crystal & space group & system & method & remark & E$_{surf}$ [J/m²] \\
\hline
Hf1 Ni2 Si2 & I4/mmm, #139 & (100) facet, 5.6 Å film & PBEsol & - & 2.51 \\
Co2Pd & Immm & (001) surface, 11.9 Å film & MEAM (force field) & - & 2.11 \\
Co1 Hf1 Ni1 Si2 & P4/nmm, #129 & (100) facet, 7.4 Å film & LDA & doubtful: it includes the strain energy of another functional's geometry & 2.80 \\
Hg2 Mg1 O6 Zn3 & C2, #5 & (100) facet, 5.1 Å film & PET-MAD-S 1.6+D3(BJ) (machine-learned potential) & - & 0.85 \\
Co1 Ni1 Pt1 Ru1 & P4mm, #99 & (110) facet, 7.4 Å film & MACE-MPA-0 (machine-learned potential) & - & 2.30 \\
InGaBAs3 & P3m1 & (11-20) surface, 5.9 Å film & LDA & doubtful: it includes the strain energy of another functional's geometry & 0.62 \\
Co1 Ni2 Si6 & Immm, #71 & (100) facet, 3.8 Å film & PET-OMat-S (machine-learned potential) & - & 1.38 \\
As2 Mg1 Sn1 & R3m, #160 & (11$\bar{2}$0) facet, 6.4 Å film & PBEsol & - & 0.59 \\
Ag1 Ti2 & I4/mmm, #139 & (001) facet, 17.8 Å film & EAM (force field) & - & 1.65 \\
Al6 Co1 & Immm, #71 & (110) facet, 11.3 Å film & PET-OMat-S (machine-learned potential) & - & 0.86 \\
Hf2ZrWC4 & C2/m & (010) surface, 8.0 Å film & r2SCAN & doubtful: it includes the strain energy of another functional's geometry & 3.19 \\
Al1 Cu1 H4 & Cmmm, #65 & (100) facet, 5.9 Å film & MACE-MPA-0 (machine-learned potential) & - & 0.67 \\